Calculated properties

| formula | symmetry | case | functional | result |
|---|---|---|---|---|
| Al$_{2}$GeO$_{5}$ | Cmcm | temperature: 300, carriers: holes, doping: 19 | r²SCAN | best-to-worst-axis S²σ ratio at 300 K from AMSET, at the hole concentration that maximises the best-axis S²σ 1.2; p-type zT_max at 300 K for an assumed κ$_{lat}$ 0.37; hole deformation potential Ξ$_{h}$ 1.3 eV; high-frequency dielectric constant used as input to AMSET 3.2; low-frequency dielectric constant used as input to AMSET 11.7 |
| Ti2O3F2 | C2/c | temperature: 300, carriers: holes, doping: 19 | r²SCAN | best-to-worst-axis S²σ ratio at 300 K from AMSET, at the hole concentration that maximises the best-axis S²σ 9.9; p-type zT_max at 300 K for an assumed κ$_{lat}$ 0.27; hole deformation potential Ξ$_{h}$ 1.0 eV; high-frequency dielectric constant used as input to AMSET 4.9; low-frequency dielectric constant used as input to AMSET 36.3; effective polar optical phonon energy 82 meV |
| pseudobrookite-type magnesium dititanate | - | temperature: 300, carriers: holes, doping: 19 | r²SCAN | best-to-worst-axis S²σ ratio at 300 K from AMSET, at the hole concentration that maximises the best-axis S²σ 2.3; p-type zT_max at 300 K for an assumed κ$_{lat}$ 0.86; hole deformation potential Ξ$_{h}$ 2.3 eV; high-frequency dielectric constant used as input to AMSET 4.7; low-frequency dielectric constant used as input to AMSET 23.4 |